Calculations on Cd4B6O13 in I-43m with r²SCAN yield an E_f of -2.15 eV per atom.

Calculations on BiSr₂SbO₆ in R3̄ with r²SCAN yield a ρ of 6.75 g/cc, a ΔE vs. competing phases of 19 meV per atom and an atomisation energy per atom of 4.77 eV per atom.

With PBEsol, harmonic, we obtain for Zr2Cu in I4/mmm a lowest Γ-point optical phonon frequency (PBEsol, negative if imaginary) of 133 cm⁻¹, an ω_max(Γ) (PBEsol, no NAC) of 215 cm⁻¹, a PBEsol frequency of the softest cell-doubling mode (negative values denote imaginary modes) of 2 cm⁻¹, a most negative imaginary-mode wavenumber calculated with the PBEsol functional (0 if none) of 0 cm⁻¹, a maximum phonon frequency (PBEsol) of 215 cm⁻¹ and a mean vibrational frequency calculated with the PBEsol functional of 136 cm⁻¹.

With GW (G0W0@r2SCAN), we obtain for 1T-Sc₂CCl₂ a calculated electronic band gap of 1.94 eV.